Calculated properties

[r2SCAN meta-GGA] NaCl (space group Fm-3m), in shear on (001) along [110], other stresses relaxed: relative change in shear-plane spacing at 1.4% shear strain = 0.0 %, relative change in shear-plane spacing at 3.5% shear strain = 0.0 %, relative change in shear-plane spacing at 7% shear strain = 0.1 %, relative change in shear-plane spacing at 10.5% shear strain = 0.1 %, relative change in shear-plane spacing at 14% shear strain = 0.3 %, relative change in shear-plane spacing at 17.5% shear strain = 0.4 %